{"compound": "YAuTe2", "space_group": "Amm2", "system": "p-type conduction", "method": "HSE06 with spin–orbit coupling", "S (600 K, doping 1e+18 cm⁻³) [μV/K]": -2, "S (600 K, doping 1e+19 cm⁻³) [μV/K]": -2, "S (600 K, doping 1e+20 cm⁻³) [μV/K]": -2, "S (600 K, doping 1e+21 cm⁻³) [μV/K]": -3}
{"compound": "Nb2O5", "space_group": "P21/m", "system": "electrons", "method": "r2SCAN with spin–orbit coupling", "S (600 K, doping 1e+18 cm⁻³) [μV/K]": -691, "S (600 K, doping 1e+19 cm⁻³) [μV/K]": -493, "S (600 K, doping 1e+20 cm⁻³) [μV/K]": -296, "S (600 K, doping 1e+21 cm⁻³) [μV/K]": -110}
{"compound": "RbPO3", "space_group": "P21/c", "system": "holes", "method": "HSE06 with spin–orbit coupling", "remark": "The holes are so heavy that they may hop rather than move in bands, which the calculation assumes", "S (600 K, doping 1e+18 cm⁻³) [μV/K]": 810, "S (600 K, doping 1e+19 cm⁻³) [μV/K]": 612, "S (600 K, doping 1e+20 cm⁻³) [μV/K]": 414, "S (600 K, doping 1e+21 cm⁻³) [μV/K]": 215}
{"compound": "AgC2O2", "space_group": "P21/c", "system": "p-type conduction", "method": "r2SCAN with spin–orbit coupling", "S (600 K, doping 1e+18 cm⁻³) [μV/K]": 757, "S (600 K, doping 1e+19 cm⁻³) [μV/K]": 559, "S (600 K, doping 1e+20 cm⁻³) [μV/K]": 361, "S (600 K, doping 1e+21 cm⁻³) [μV/K]": 168}
{"compound": "Sb2Se2S", "space_group": "R3m", "system": "holes", "method": "HSE06 with spin–orbit coupling", "S (600 K, doping 1e+18 cm⁻³) [μV/K]": 588, "S (600 K, doping 1e+19 cm⁻³) [μV/K]": 422, "S (600 K, doping 1e+20 cm⁻³) [μV/K]": 248, "S (600 K, doping 1e+21 cm⁻³) [μV/K]": 96}
{"compound": "ZrSiSe", "space_group": "P4/nmm", "system": "p-type conduction", "method": "HSE06 with spin–orbit coupling", "S (600 K, doping 1e+18 cm⁻³) [μV/K]": 14, "S (600 K, doping 1e+19 cm⁻³) [μV/K]": 16, "S (600 K, doping 1e+20 cm⁻³) [μV/K]": 36, "S (600 K, doping 1e+21 cm⁻³) [μV/K]": 56}
{"compound": "Cu2WSe4", "space_group": "P-42m", "system": "electron transport", "method": "HSE06 with spin–orbit coupling", "S (600 K, doping 1e+18 cm⁻³) [μV/K]": -644, "S (600 K, doping 1e+19 cm⁻³) [μV/K]": -446, "S (600 K, doping 1e+20 cm⁻³) [μV/K]": -252, "S (600 K, doping 1e+21 cm⁻³) [μV/K]": -88}
{"compound": "Dy2B4C", "space_group": "Immm", "system": "p-type conduction", "method": "r2SCAN with spin–orbit coupling", "remark": "The undoped crystal's own electrons and holes change the coefficient by 10 μV/K or more up to 10²¹ per cm³ at 300 K, up to 10²¹ at 600 K and up to 10²¹ at 900 K, and the second set's often at heavier doping and lower temperature too. Those values, of which some even have their sign reversed, hang on the overlap, and on giving electrons and holes the same relaxation time. r2SCAN can close a real gap", "S (600 K, doping 1e+18 cm⁻³) [μV/K]": -7, "S (600 K, doping 1e+19 cm⁻³) [μV/K]": -7, "S (600 K, doping 1e+20 cm⁻³) [μV/K]": -7, "S (600 K, doping 1e+21 cm⁻³) [μV/K]": -9}